Formula, Space group, Case, Functional, Remark, Result
cubic Pb₂ZrTaO₆ (lead zirconium tantalum oxide), Fm3̄m, -, GGA-PBEsol, -, "Poisson's ratio from the Hill-averaged bulk and shear moduli 0.393; speed of sound (longitudinal, polycrystalline) 5.049 km/s; transverse sound velocity v_t of the polycrystalline aggregate 2.123 km/s; θ_D from elastic constants 298.6 K"
monoclinic ferrocene (C₁₀H₁₀Fe), -, at 1 GPa, HSE06+D3, -, V/N 8 Å³ per atom
orthorhombic ordered Mg₀.₂₅Hg₀.₇₅Se₀.₅Te₀.₅, Cmmm, -, BEEF-vdW, -, E_f -0.1 eV atom⁻¹
A15 Ti₃Ir, -, +1.5% uniaxial strain along [110], r2SCAN-L, -, strain energy -1.934 meV/atom; axial stress under uniaxial loading (tensile positive) 0.354 GPa
CaSc2Te4, I422, -, AM05, -, V/N 33 Å³ per atom
tetragonal Cr-Co-Pt compound CrCoPt₆, P4mm, "+2% biaxial strain in the (001) plane, other dimensions held", HSE06 hybrid DFT, -, magnetic moment 0.0 μ_B/atom
monoclinic C₁₀H₈BrN₃O₂, P2₁/m, -1% biaxial strain in the (001) plane, evGW@r2SCAN, -, calculated band gap 5.6 eV
orthorhombic Cr-Au compound Cr₃Au₅, Cmmm, +1.5% biaxial strain in the (001) plane, GGA-PBEsol, not the ground state, V/N 17 Å³ per atom
orthorhombic Fe-Rh-Pt-Au compound FeRhPtAu₅, Pmm2, -, HSE06 hybrid DFT, -, E_f 0.0 eV atom⁻¹
monoclinic ZnN₆ (zinc nitride), C2, -2% biaxial strain in the (001) plane, AM05, -, calculated band gap 3.6 eV
orthorhombic tantalum(V) nitride, Cmcm, -1.5% uniaxial strain along [100], r2SCAN meta-GGA, doubtful, directionally averaged hole effective mass (harmonic mean) 0.540 m0
tetragonal CsAgC₂ (cesium silver carbide), P4₂/mmc, -, GGA-PBEsol, -, bulk elastic modulus 25 GPa